crystal	space group	case	theory	remark	density of states at the Fermi level [states/eV per atom]
PtCdPb	P4/nmm, tetragonal	(100)-oriented surface, thickness t = 14.2 Å	PW91	doubtful: the k-mesh, or the interpolation on it, may be too coarse	0.480